Li4Sr3SnPbN6 (Cm) by MACE-MPA-0 (machine-learned potential) => lowest zone-center optical phonon frequency (negative if imaginary) 28.61 cm-1
MgSn5 (P-6m2) by mBEEF => E_f 0.07 eV per atom
ordered Ge₀.₂₅Si₀.₇₅ (R3m), biaxial ε∥ = +0.8%, (0001) plane by vdW-DF3-opt1 => calculated VBM–CBM gap 0.50 eV
intermetallic Ti₃Ru (P4/mmm) by r²SCAN => bulk resistivity at room temperature 44.2 μΩ·cm